Calculated properties

monoclinic I3 Nb1 Te1 (#13), (011) slab
functional: r²SCAN+rVV10
specific surface energy: 0.17 J m-2

AuS (I41/a)
functional: r²SCAN+rVV10
cell volume per atom: 19.9 Å3/atom

AcP (Fm-3m), temperature: 600, bands: hse06, carriers: electrons, doping: 19
functional: AMSET without the carriers' screening of phonons (r²SCAN's bands fitted to HSE06's, with spin-orbit coupling)
μ_n at 600 K from AMSET: 75 cm² V⁻¹ s⁻¹
electron drift mobility along the second-best axis at T = 600 K from AMSET: 75 cm² V⁻¹ s⁻¹
POP share of the total electron scattering rate at 600 K (pure crystal): 97 %
polar optical phonon scattering rate of electrons in the pure crystal at 600 K: 105.1 per ps
μ_n from AMSET at 600 K and 10¹⁹ electrons/cm³: 70 cm² V⁻¹ s⁻¹
electrical conductivity σ calculated with AMSET for 10¹⁹ cm⁻³ electron doping at 600 K: 113 S/cm

orthorhombic La1 O3 Sr2 (#71), (150) slab
functional: r²SCAN
electron work function: 2.80 eV

orthorhombic Au1 Hf2 Pt2 Ti1 Zn3 (#63)
functional: GGA-PBEsol
cell volume per atom: 16.5 Å3/atom

trigonal Al3 Co1 Cu1 (#156)
functional: r²SCAN
cell volume per atom: 13.9 Å3/atom

orthorhombic O2 Sn1 Zn1 (#31)
functional: r²SCAN+rVV10
magnetic moment: 0.00 μ_B/atom

löllingite (FeAs2)
functional: r²SCAN
highest Γ-point phonon frequency without LO–TO splitting: 338 1/cm
strongest IR peak intensity normalized to the sum of all IR intensities: 45 %
integrated molar absorption coefficient of the strongest IR line: 1127 km/mol per formula unit
volume-normalized sum of all IR mode intensities: 55.61 km/mol per Å³
wavenumber of the most intense infrared absorption band: 240 1/cm

Ga2Te5 (I4/m), temperature: 600, bands: hse06, carriers: electrons, doping: 19
functional: AMSET without the carriers' screening of phonons (r²SCAN's bands fitted to HSE06's, with spin-orbit coupling)
μ_n at 600 K from AMSET: 85 cm² V⁻¹ s⁻¹
electron drift mobility along the second-best axis at T = 600 K from AMSET: 70 cm² V⁻¹ s⁻¹
POP share of the total electron scattering rate at 600 K (pure crystal): 96 %
polar optical phonon scattering rate of electrons in the pure crystal at 600 K: 71.5 per ps
μ_n from AMSET at 600 K and 10¹⁹ electrons/cm³: 75 cm² V⁻¹ s⁻¹
electrical conductivity σ calculated with AMSET for 10¹⁹ cm⁻³ electron doping at 600 K: 120 S/cm

orthorhombic Be7 O8 Zn1 (#36)
functional: r²SCAN
magnetic moment: 0.00 μ_B/atom

monoclinic Al1 In1 Na2 Sn4 (#4), temperature: 300
functional: Boltzmann equation in PET-MAD, on a structure that the potential relaxed and DFT didn't
Tr(κ_L)/3 at 300 K (BTE, ML interatomic potential): 0.65 W/m-K
maximum directional lattice thermal conductivity κ_lat at T = 300 K (BTE with MLIP force constants): 0.74 W/m-K
κ_L along the lowest-κ direction at 300 K (MLIP, BTE): 0.56 W/m-K
κ_L,max/κ_L,min at 300 K (MLIP, BTE): 1.32
mean phonon thermal conductivity κ_ph at 300 K for isotopically pure material (Boltzmann transport, machine-learned force field): 0.65 W/m-K
MLIP-predicted mean relative line width of the phonon modes at 300 K from the Peierls-Boltzmann equation: 4.46 %

rhombohedral Bi3 Se4 (#166)
functional: r²SCAN+D4
magnetic moment: 0.00 μ_B/atom

tetragonal B1 Cu1 S4 Sr1 (#136)
functional: r²SCAN
bulk modulus B: 37 GPa

rhombohedral Bi1 La3 S6 (#148)
functional: a thermal average over PBEsol's bands (fitted to HSE06's, with spin-orbit coupling)
conductivity effective mass of holes from the HSE06 band structure: 1.334 m_e

rhombohedral LaFeO3
functional: HSE
calculated E_g: 3.73 eV

Sc4NiIr2 (R-3m)
functional: r²SCAN
density: 8.07 g/cm3
decomposition energy (negative if stable): -8 meV atom⁻¹
density of states at the Fermi level: 0.51 per eV per atom

trigonal F24 Ge4 Hg9 Y2 (#147), (0001) slab
functional: r²SCAN+D4
electron work function: 4.57 eV

LiHfZrIr2CuSn2 (R3m), temperature: 600, bands: hse06, carriers: holes, doping: 19
functional: r²SCAN's bands fitted to HSE06's (with spin-orbit coupling)
SOC-included HSE06 gap of the input bands: 1.07 eV

kesterite Cu2ZnSiSe4
functional: r²SCAN
G-modulus: 32 GPa
E: 83 GPa

orthorhombic K2 S4 Si1 Zn1 (#70)
functional: HSE
calculated E_g: 3.88 eV

hexagonal B4 Ir3 Ta1 (#176)
functional: r²SCAN
cell volume per atom: 10.7 Å3/atom

orthorhombic As1 Bi1 O3 (#33)
functional: r²SCAN+D4
frequency of the softest optical mode at the Brillouin-zone center: 30 1/cm
wavenumber of the highest vibrational mode at the Brillouin zone center with TO–LO splitting: 748 1/cm
lowest principal static relative permittivity: 11.09

AlTi2AsO8 (Immm), temperature: 300
functional: Boltzmann equation in PET-MAD, on a structure that the potential relaxed and DFT didn't
off-diagonal share of the lattice thermal conductivity at 300 K in an MLIP-based BTE calculation: 4.93 %
four-phonon scattering fraction for heat-carrying phonons at 300 K (BTE, MLIP): 10.0 %
Λ_50 at 300 K (phonon BTE, MLIP): 26.7 nm
a-axis lattice thermal conductivity at 300 K (BTE, machine-learned potential): 12.82 W/m-K
bb component of the lattice thermal conductivity tensor at 300 K (BTE with MLIP force constants): 13.01 W/m-K
c-axis κ_lat at 300 K from Boltzmann transport with a machine-learned force field: 17.63 W/m-K

K3TeSeSCl (Pm)
functional: a fit to the RPA's screening (on r²SCAN's bands)
inverse screening length: 1.18 Å⁻¹

SrOs2Si2 (I4/mmm)
functional: r²SCAN, with independent particles
thin-film extinction coefficient (k) at λ = 193 nm: 1.99
film n at 193 nm: 1.86
thickness giving an optical density (OD) of 3 at a wavelength of 193 nm: 54 nm

trigonal Cu1 S2 Zn1 (#156)
functional: r²SCAN, from the optical spectrum
free-carrier plasma energy: 3.35 eV

tetragonal Mg1 Sb2 (#98), temperature: 300
functional: r²SCAN+rVV10
largest principal value of the r2SCAN BTE lattice thermal conductivity tensor at 300 K: 4.22 W/m-K
average lattice thermal conductivity κ_L at 300 K without isotope scattering (Boltzmann transport equation, r2SCAN): 3.48 W/m-K
relative weight of four-phonon processes in the scattering of heat-conducting phonons at 300 K (r2SCAN Boltzmann transport): 11.5 %
phonon mean free path at 50% cumulative lattice thermal conductivity at 300 K (BTE, r2SCAN): 50.9 nm
lattice thermal conductivity κ_a at 300 K from r2SCAN BTE calculations: 3.05 W/m-K
κ_ph(300 K) parallel to b from the Peierls–Boltzmann equation at the r²SCAN level: 3.05 W/m-K

Zn7CoTe8 (Pmm2)
functional: r²SCAN+rVV10
G-modulus: 25 GPa
E: 64 GPa

triclinic Al1 Be2 F14 H4 In1 N1 Na2 Tl3 (#1)
functional: the Bethe-Salpeter equation (on r²SCAN's bands, from G0W0's gap)
calculated lowest dipole-allowed excitonic transition energy (using the G_0W_0 gap): 5.59 eV

rock-salt HfN (#225)
functional: r²SCAN
Allen-Dynes logarithmic average frequency ω_ln calculated with the r2SCAN functional: 22.3 meV
clean-limit London penetration depth (r2SCAN): 30 nm
clean-limit coherence length (r2SCAN): 57 nm
superconducting gap variation over the Fermi surface (r2SCAN): 51 %
λ⟨ω²⟩ (r2SCAN): 1197 meV²

monoclinic As3 Be2 P1 Sn2 (#5)
functional: r²SCAN
largest principal value of the r2SCAN BTE lattice thermal conductivity tensor at 300 K: 24.91 W/m-K

cubic As1 Ba1 Ce1 P1 (#216)
functional: HSE
calculated lowest direct bandgap: 0.95 eV